Simulation summary

## polar orthorhombic (Pca21) HfO2 with Sc on 6.25% of the cation sites and compensating vacancies on 1.56% of the O sites, clamped to the polar phase's (111) plane at +2% biaxial strain, in its own lowest orientation, one quasi-random Hf30Sc2O63 cell
HSE06 on r2SCAN+rVV10 geometries results
remark: not checked against measurements
top of the occupied states relative to that of the polar orthorhombic Pca2_1 film, anion-aligned: 0.00 eV
conduction band minimum relative to that of the polar Pca21 film (aligned at the anions): 0.00 eV